DFT results

Within v2-sregTM, the (110) B2 RhZn surface (18.9 Å film) (remark: doubtful: the k-mesh, or the interpolation on it, may be too coarse) is found to have a DOS within ~0.2 eV of EF of 0.710 states/eV per atom.

MgCo5Ga4 (P4/mmm) was studied in r2SCAN+rVV10, where its DOS within ~0.2 eV of EF equals 0.336 states/eV per atom.

A (110) film of BaSrIn (about 14 Å thick) was studied in GGA-PBEsol, where its DOS within ~0.2 eV of EF equals 1.410 states/eV per atom.

Within r2SCAN+rVV10, the (001) Ni3Si4 surface (C2/m) (13.5 Å film) is found to have a DOS within ~0.2 eV of EF of 0.303 states/eV per atom.

the (100) TiPt5 surface (Cmmm) (7.7 Å film) was studied in HISS, where its DOS within ~0.2 eV of EF equals 0.582 states/eV per atom.

the (100) TaRuCu2 surface (I4/mmm) (5.4 Å film) was studied in HSE06 hybrid DFT, where its DOS within ~0.2 eV of EF equals 0.510 states/eV per atom.

Ti3Ni (Cmcm) was studied in r2SCAN meta-GGA, where its DOS within ~0.2 eV of EF equals 0.890 states/eV per atom.

Within GGA-PBEsol, a (100) thin film of Mg2Ir3Zn6 (about 9 Å thick (on the ordered crystal's own axes)) is found to have a DOS within ~0.2 eV of EF of 0.484 states/eV per atom.